Computed values

Compound, Symmetry, System, Theory, Result
DyCu7Al5, "Imm2, no. 44", -, r2SCAN meta-GGA, density 6.67 g/cc; decomposition energy (negative if stable) 99 meV atom⁻¹; density of states at the Fermi level 0.33 per eV per atom
Dy2InSe, "Cmcm, no. 63", -, r2SCAN meta-GGA, K0 73 GPa
ScNbNi2Sn2, "R3m, no. 160", -, r2SCAN+rVV10, average volume per atom 18.1 Å³ per atom
CaZrV2O8, "I-4m2, no. 119", -, r2SCAN meta-GGA, r2SCAN high-frequency relative permittivity 4.39
Ca2Ru2O7, Fd-3m, -, r2SCAN meta-GGA, E_form -1.97 eV per atom
Na4(AsO4)(OH), "Pnma, no. 62", -, r2SCAN+rVV10, E_form -1.79 eV per atom
LaHfN2, "R-3m, no. 166", -, r2SCAN meta-GGA, K0 195 GPa
Ti2FeRu2Rh3B2, "Pbam, no. 55", (130) facet, r2SCAN meta-GGA, surface formation energy 2.66 J m-2
Zr4AlN2, "Cmcm, no. 63", (130) facet, DFT (PBEsol), surface formation energy 1.80 J m-2
Cu2ZnSnSe3S, "P1, no. 1", -, r2SCAN meta-GGA, density 5.42 g/cc; decomposition energy (negative if stable) 16 meV atom⁻¹; cohesive energy 3.38 eV per atom
Nb2N3, "Pnma, no. 62", dilute Y impurity, r2SCAN meta-GGA, yttrium heat of solution -2.91 eV; solution energy of Y at the solubility limit 1.53 eV; ΔV_rel(Y) 6.6 Å³
γ-Ti3O5, "C2/c, no. 15", -, r2SCAN+U, K0 191 GPa
TiSeS, "P2_1/m, no. 11", -, r2SCAN+D4, average volume per atom 21.1 Å³ per atom
TmRhZn, Pnma, "(101) surface, slab: large", the study of adsorption in BEEF-vdW (on RPBE's structures), BEEF-vdW ensemble uncertainty in the C adsorption energy 0.40 eV
WSiO5, "C2/c, no. 15", -, r2SCAN meta-GGA, K0 84 GPa
Nb6InBi, "Pm-3, no. 200", -, r2SCAN+rVV10, E_form -0.06 eV per atom